| Crystal | Space group | Case | Functional | n-type Nv*K* at 300 K and a carrier density of 10²⁰ cm⁻³ | Thermoelectric power factor (PF) anisotropy ratio, best/worst axis, with electron doping optimized for the best axis (T = 300 K) | Fermi surface complexity factor at 300 K for a hole concentration of 10²⁰ cm⁻³ | Ratio of the maximum p-type power factor along the best axis to the worst-axis power factor at the same carrier concentration and 300 K | two-signed Seebeck coefficient S (T = 300 K) [μV K⁻¹] |
|---|---|---|---|---|---|---|---|---|
| rhombohedral Bi2Po2Te | R-3m | temperature: 300, doping: 20 | r2SCAN | 7.7 | 3.6 | 21.5 | 1.6 | -10 |